Simulation summary

With TASK, we obtain for Be2Ge2P3Bi (C2, #5) a theoretical band gap of 0.58 eV.

Calculations on HgSnSeTe (Amm2, #38) with rVV10 yield a theoretical band gap of 0.00 eV.

Calculations on Ag2ZnSnSe2Te2 (C2, #5) with DFT-HSE06 yield a theoretical band gap of 0.54 eV.

Calculations on Co2RuNiCu3 (Amm2, #38) with DFT-PBEsol yield a theoretical band gap of 0.00 eV.

With DFT-r2SCAN, we obtain for lithium tetrachlorogallate (I-4, #82) (pressure: 2 GPa) a theoretical band gap of 5.21 eV.

Calculations on GaAl5N5Sb (P3m1) (+2.25% biaxial strain in the (0001) plane, other dimensions held) with r2SCAN+rVV10 yield a theoretical band gap of 0.00 eV.

Calculations on Sr2CoN2O8 (C2/m, #12) (pressure: 8 GPa) with DFT-HSE06 yield a theoretical band gap of 3.42 eV.

Calculations on Ru3Co2 (I4/mmm) (-2.4% uniaxial strain along [001]) with HSEsol yield a theoretical band gap of 0.00 eV.